First-principles data

gaseous PFBr2, name: dibromofluorophosphine; binary-encounter-Bethe (BEB) theory on G0W0 levels//ωB97X-D3(BJ) (remark: not checked against measurements); total electron-impact ionization cross section at 12 eV: 0.491 Å²; total electron-impact ionization cross section at 15 eV: 2.30 Å²; total electron-impact ionization cross section at 20 eV: 5.17 Å²; total electron-impact ionization cross section at 30 eV: 9.01 Å²; total electron-impact ionization cross section at 50 eV: 11.9 Å²; total electron-impact ionization cross section at 70 eV: 12.3 Å²
gaseous MoO2Cl2(py), name: dichlorodioxo(pyridine)molybdenum; binary-encounter-Bethe (BEB) theory on Hartree-Fock orbitals with an ωB97M-V threshold (remark: not checked against measurements); total electron-impact ionization cross section at 12 eV: 0.375 Å²
gaseous InF2Br, name: bromodifluoroindium; binary-encounter-Bethe (BEB) theory on G0W0 levels//ωB97X-D3(BJ) (remark: not checked against measurements); total electron-impact ionization cross section at 12 eV: 0.0351 Å²; total electron-impact ionization cross section at 15 eV: 0.890 Å²; total electron-impact ionization cross section at 20 eV: 2.94 Å²; total electron-impact ionization cross section at 30 eV: 5.81 Å²; total electron-impact ionization cross section at 50 eV: 8.69 Å²; total electron-impact ionization cross section at 70 eV: 9.63 Å²
gaseous InMeBr2, name: dibromo(methyl)indium; binary-encounter-Bethe (BEB) theory on G0W0 levels//ωB97X-D3(BJ) (remark: not checked against measurements); total electron-impact ionization cross section at 12 eV: 0.955 Å²; total electron-impact ionization cross section at 15 eV: 3.43 Å²; total electron-impact ionization cross section at 20 eV: 7.33 Å²; total electron-impact ionization cross section at 30 eV: 12.0 Å²; total electron-impact ionization cross section at 50 eV: 15.4 Å²; total electron-impact ionization cross section at 70 eV: 15.8 Å²
gaseous CoOCl, name: chlorooxocobalt; binary-encounter-Bethe (BEB) theory on G0W0 levels//ωB97X-D3(BJ) (remark: not checked against measurements); total electron-impact ionization cross section at 12 eV: 0.0742 Å²; total electron-impact ionization cross section at 15 eV: 0.957 Å²; total electron-impact ionization cross section at 20 eV: 2.64 Å²; total electron-impact ionization cross section at 30 eV: 4.99 Å²; total electron-impact ionization cross section at 50 eV: 7.20 Å²; total electron-impact ionization cross section at 70 eV: 7.89 Å²
gaseous CS, name: carbon monosulfide; binary-encounter-Bethe (BEB) theory on G0W0 levels//ωB97X-D3(BJ) (remark: not checked against measurements); total electron-impact ionization cross section at 12 eV: 0.0268 Å²; total electron-impact ionization cross section at 15 eV: 0.652 Å²; total electron-impact ionization cross section at 20 eV: 1.89 Å²; total electron-impact ionization cross section at 30 eV: 3.58 Å²; total electron-impact ionization cross section at 50 eV: 4.86 Å²; total electron-impact ionization cross section at 70 eV: 5.07 Å²
gaseous SiMeBr3, name: tribromo(methyl)silane; binary-encounter-Bethe (BEB) theory on G0W0 levels//ωB97X-D3(BJ) (remark: not checked against measurements); total electron-impact ionization cross section at 12 eV: 0.684 Å²; total electron-impact ionization cross section at 15 eV: 3.46 Å²; total electron-impact ionization cross section at 20 eV: 8.27 Å²; total electron-impact ionization cross section at 30 eV: 14.2 Å²; total electron-impact ionization cross section at 50 eV: 18.3 Å²; total electron-impact ionization cross section at 70 eV: 18.6 Å²
gaseous CHF2CF2, name: 1,1,2,2-tetrafluoroethyl radical; binary-encounter-Bethe (BEB) theory on G0W0 levels//ωB97X-D3(BJ) (remark: not checked against measurements); total electron-impact ionization cross section at 12 eV: 0.0569 Å²; total electron-impact ionization cross section at 15 eV: 0.197 Å²; total electron-impact ionization cross section at 20 eV: 1.03 Å²; total electron-impact ionization cross section at 30 eV: 3.46 Å²; total electron-impact ionization cross section at 50 eV: 6.29 Å²; total electron-impact ionization cross section at 70 eV: 7.53 Å²